ordered Hf₀.₅Zr₀.₅O₂ [Cmmm, no. 65], K dopant on a Hf site (K_{Hf}) by DD-RSH-CAM => nearest-neighbor K-O distance (charge state +1) 2.31 angstrom, off-center displacement of K (charge state +1) 0.55 angstrom, nearest-neighbor K-O distance (charge state 0) 2.31 angstrom, off-center displacement of K (charge state 0) 0.43 angstrom, nearest-neighbor K-O distance (charge state -2) 2.34 angstrom, off-center displacement of K (charge state -2) 0.18 angstrom
clean Si(111)-(2×2) adatom–rest-atom surface, O atom (bonded to C, and to Si of the surface; accepting an H bond from O) of intact adsorbed acetylacetone (enol), coverage 0.65 per nm² by r2SCAN on r2SCAN+rVV10 geometries (remark: the real surface's full reconstruction is left out; at best metastable, as a reacted form is lower) => net Bader charge of the oxygen atom in the ground state -1.40 e, final-state Bader charge of O, including the core-hole charge -0.83 e, core-hole-induced increase in the adsorbate's Bader electron count (overestimates CT) 0.30
H₃PO₄-assisted hydrolysis of the Si–H bond of the silicon cluster model SiH₂(SiH₃)-H in aqueous solution, 3 further explicit waters, etchant at 1 mol/L, direct path with no adduct by ωB97M-V/C-PCM//B3LYP-D4 (remark: this method missed its lab check; the change with temperature is unreliable) => base-10 logarithm of the per-bond Eyring rate in s⁻¹ at 80 °C and an etchant concentration of 1 mol L⁻¹ -10.4, base-10 logarithm of the per-bond Eyring rate in s⁻¹ at 160 °C and an etchant concentration of 1 mol L⁻¹ -7.8
amorphous In-Ga-Zn oxide (In:Ga:Zn = 2:1:2), Ga atom (bonded to 4 O; 3.62 Å from the defect) at an O vacancy holding one H (charge -1; as H on metal; the missing O was bonded to 1 In, 1 Ga and 1 Zn; nearest metals Ga at 1.8 Å, Zn at 1.9 Å, Zn at 2.5 Å, In at 2.7 Å and Ga at 3.6 Å) by DFT (r2SCAN) (remark: not checked against measurements; a learned potential made the glass; it may ionize in a larger cell; metals trap two of the electrons, and in HSE06 such forms are almost never as stable as charge +1; without the cell's charged background, about 0.2 eV higher per unit of positive charge; with the core hole its sign may differ) => Ga 1s BE shift (initial state only) vs. mean Ga BE of the defect-free film 0.08 eV, initial-state chemical shift of the Ga 1s XPS binding energy from the same atom's defect-free value -0.01 eV
InN [P6₃mc, no. 186], wurtzite structure, in shear on (0001) along [2-1-10], other stresses relaxed by DFT (r2SCAN) => energy increase ΔE relative to the unsheared crystal at 21% shear strain 99.2 meV atom⁻¹, energy increase ΔE relative to the unsheared crystal at 24.5% shear strain 130.2 meV atom⁻¹, energy increase ΔE relative to the unsheared crystal at 28% shear strain 162.5 meV atom⁻¹, energy increase ΔE relative to the unsheared crystal at 29.8% shear strain 178.6 meV atom⁻¹, energy increase ΔE relative to the unsheared crystal at 31.5% shear strain 194.3 meV atom⁻¹
In-Ga-O in the amorphous phase (In:Ga at. ratio 1:5), O atom (bonded to 1 In and 3 Ga; to 1 In and 2 Ga without the defect; 3.57 Å from the defect) at interstitial H (charge -1; as a hydroxyl; nearest metals Ga at 2.5 Å, Ga at 2.5 Å, Ga at 2.6 Å, Ga at 2.6 Å and Ga at 3.0 Å) by DFT (r2SCAN) (remark: such values missed their lab check; a learned potential made the glass; metals trap two of the electrons, and in HSE06 such forms are almost never as stable as charge +1) => ¹⁷O quadrupole coupling C_Q (eQV_zz/h) -3.25 MHz, electric field gradient asymmetry parameter 0.60
vacancy on the C site near the SiO₂-on-4H-SiC(11̄00) interface, 0.2 Å into the 4H-SiC from interface 2, at a site bonded to 1 O + 3 Si by HISS (remark: one site in one model; the defect moves or rebonds away from this site; includes a wider rearrangement of the stack; the same calculation in HSE06 missed its lab check) => position of the +2/0 charge transition level relative to the valence-band maximum of 4H-SiC 0.58 eV
lone Se atom on free-standing 2D h-BN with a 6-atom ring vacancy, the pore rim of 6 atoms each carrying one H, where it lands by HSE06-D3(BJ) on r2SCAN+rVV10 geometries => calculated Γ-point energy gap Eg in a supercell with 72 sheet atoms 3.81 eV